Compound & System & Method & Remark & Result \\
\hline
Ag–Cs pair (neutral atoms, isolated) & lowest state found, E(AB) − E(A) − E(B) & scalar-relativistic PBE0 & not checked against measurements & interatomic potential at 0.8 Å 719.8 eV; interatomic potential at 0.9 Å 457.3 eV; interatomic potential at 1 Å 288.0 eV; interatomic potential at 1.1 Å 182.4 eV; interatomic potential at 1.2 Å 117.1 eV; interatomic potential at 1.3 Å 76.34 eV \\
Si0.5Ge0.5(100)-(2×1) bearing one H on each dimer atom, following adsorption of 3.3 HCl per square nanometre & lateral cell area of 1.23 nm² & r2SCAN+rVV10 & a rebuilt layer, which a real surface needn't reach; one random arrangement of the alloy; this method missed its lab check on level shifts & highest occupied state of the slab relative to the vacuum level -5.51 eV; conduction band minimum of the slab relative to vacuum -3.91 eV \\
atomic carbon adsorbed as a layer on Al/Ru-terminated RuAl(110) & simulation cell of 1.01 nm² in the surface plane & rev-vdW-DF2 & the surface itself rearranges; at best metastable in rev-vdW-DF2 & work function of the adsorbate-covered surface at 11.8 per nm² 4.65 eV; mean Bader charge per adsorbate at 11.8 per nm² -1.38 e \\
bare Cu(111) & reaction Si(nBu)(OH)3 → Si(nBu)(OH)2* + OH* (Si(nBu)(OH)3 = butyltrihydroxysilane), 0.88 nm² cell, gas at 10 Pa & transition-state theory on optB88-vdW//r2SCAN+rVV10 & r2SCAN+rVV10 missed its lab check on sticking probabilities; crowded by its periodic images; the product can fall back, so it assumes a further step that takes 1 s; with estimated vibrations & log10 of the net turnover frequency in s⁻¹ at 150 °C, neglecting competing reactions -15.6; log10 of the net turnover frequency in s⁻¹ at 250 °C, neglecting competing reactions -15.5; log10 of the net turnover frequency in s⁻¹ at 350 °C, neglecting competing reactions -15.4; log10 of the net turnover frequency in s⁻¹ at 450 °C, neglecting competing reactions -15.3 \\
gas-phase reaction Sc(tBu)3 → ScH(tBu)2 + Me2C=CH2 & - & ωB97M-V//PBE0-D3(BJ) & not checked against measurements; the saddle lies below the separated products & ΔH‡ (298 K), one step 69.4 kJ mol⁻¹; Gibbs activation energy of the one-step reaction at 298 K and 1 bar 70 kJ mol⁻¹; Gibbs activation energy of the one-step reaction at 500 K and 1 bar 70 kJ mol⁻¹; Gibbs activation energy of the one-step reaction at 700 K and 1 bar 70 kJ mol⁻¹ \\
adsorbate-free Si(001)-(2×1) & reaction Si2H6(g) → Si2H5* + H* (dissociative adsorption) at facing atoms of two dimer rows (bare Si and bare Si), 2.36 nm² slab cell & rev-vdW-DF2//r2SCAN+rVV10 & not checked against measurements; a state with two lone dangling bonds may have a lower, spin-polarized form & reaction energy with the separated reactants as the zero of energy, to the product -1.92 eV \\
single N-for-O substitution in an amorphous oxide with cation composition In:Ga:Zn = 2:2:1 & where the host O had bonds of 1.93, 2.09, 2.15 and 2.15 Å to Ga, In, Zn and In, respectively & r²SCAN & a learned potential made the glass; not checked against measurements, and a related check on crystals missed; one site in one model & (+/−) transition level above the valence band 0.69 eV \\
(NH2 + H)/AlN(10-10) (one Al-NH2 bond per top Al, one N-H bond per top N) & adsorbed product of the step N-H* + AlCl3 → N-AlCl2* + HCl, coverage 1.08 × 10¹⁴ cm⁻² & r2SCAN on r2SCAN+rVV10 geometries & the product may have lower forms & ΔE_vac (adsorbate-covered minus adsorbate-free surface) 0.77 eV \\
NH3 adsorbed on bare TiN(100) & coverage 0.86 per nm², intact & vdW-DF2 & the same calculation in r2SCAN+rVV10 missed its lab check & E_ads (negative for stable adsorption) -0.80 eV \\
Pd (single atom) / free-standing pristine 1L InSe & - & rev-vdW-DF2 on r2SCAN+rVV10 geometries & not checked against measurements & activation energy for penetration of the sheet from its lowest-energy site 1.31 eV \\
(benzene)(1,3-cyclohexadiene)ruthenium adsorbed on W(110), with half a layer of O in threefold hollows (2×1) & coverage 0.88 per nm², intact & r2SCAN+rVV10 in VASP & not checked against measurements; at best metastable, as a reacted form is lower in r2SCAN+rVV10 & E_ads (negative for stable adsorption) -0.91 eV \\
H3O⁺-assisted hydrolysis of Y(OH)2(H2O)–OY(OH)2(H2O) (a cluster mimicking Y2O3) at the Y–O bond in water & explicit solvation by 3 extra waters, 1 molar etchant, hydrolytic mechanism & r2SCAN-D4/SMD//B3LYP-D4 & this method missed its lab check; the metal has fewer neighbors than in many solids, so may react far more easily than its film; the metal may hold too few waters; ωB97M-V's barriers on metals are below measured ones; forms with a further bridge, which can be much lower, were left out & ΔG‡ at 25 °C (maximum rise in G from the reactants or any prior minimum) 47.2 kJ mol⁻¹; log₁₀(k_TST/s⁻¹) per bond (25 °C, [etchant] = 1 M) 4.5 \\
H2Se on a free-standing MoS2 monolayer & molecularly adsorbed at 0.72 per nm² & r2SCAN+rVV10 & - & total Bader charge summed over the adsorbate atoms, net of nuclear charge 0.00 e; E_vac(after adsorption) − E_vac(before adsorption) -0.05 eV \\
non-crystalline In-Ga oxide of metal composition In:Ga = 1:1 & H atom (neighbours Ga at 1.70 Å (which has 5 O), In at 2.00 Å (5 O); nearest O at 2.48 and 2.55 Å) at interstitial H (charge -1; as H on metal; nearest metals Ga at 1.7 Å, In at 2.0 Å, Ga at 2.7 Å, In at 3.3 Å and In at 3.3 Å) & LAK on r2SCAN geometries & such values missed their lab check, which had only other elements; a learned potential made the glass; usually not the lowest form at this charge & nuclear quadrupole coupling constant C_Q of ²H 0.075 MHz; EFG asymmetry parameter η 0.06 \\
amorphous indium gallium zinc oxide with an atomic ratio of In:Ga:Zn = 1:2:1 & O atom (bonded to 2 Ga and 1 Zn; 2.56 Å from the defect) at interstitial H (charge -1; as H on metal; nearest metals In at 1.8 Å, Ga at 2.2 Å, Ga at 2.7 Å, Zn at 3.1 Å and In at 3.1 Å) & LAK on r2SCAN geometries & such values missed their lab check; a learned potential made the glass; usually not the lowest form at this charge & C_Q(¹⁷O) 4.23 MHz \\
As dangling bond (backed by one As, one Ga and one In) with added OH near the interface of Al2O3 on As-terminated In0.5Ga0.5As(001) & depth 0.9 Å in the In0.5Ga0.5As, upper As-terminated (001) face against Al2O3, interface 1 & HISS & one site in one model; a lower structure may be missing; the passivant doesn't stay bonded at the defect; the defect moves or rebonds away from this site; the same calculation in HSE06 missed its lab check & defect transition level (-1/-2) above E_V of In0.5Ga0.5As 0.68 eV \\